Computed values

With PBEsol, we obtain for TaNb2N3 (Cm) (-0.75% uniaxial strain along [010]) a density of states within about 0.2 eV of the Fermi level of 0.085 states/eV per atom, an energy relative to the unstrained cell of 1.051 meV/atom and a uniaxial stress, positive in tension of -4.135 GPa.

Calculations on Ni₆Si₂Ge (P6̄, #174) (at a pressure of 5 GPa) with PBE yield a density of states within about 0.2 eV of the Fermi level of 0.310 states/eV per atom.

With optB86b-vdW, we obtain for NiPdPtCo (Pmmm, #47) a density of states within about 0.2 eV of the Fermi level of 1.413 states/eV per atom, a mean Fermi velocity of 2.572 10⁵ m/s, a spin polarisation near the Fermi level of -71.06 % and a largest spin moment on one atom of 1.873 μB.

Calculations on a 2D form of molybdenum(IV) sulfide (using the MoSe₂ cell parameters) with PBE yield an ionization potential of 5.70 eV.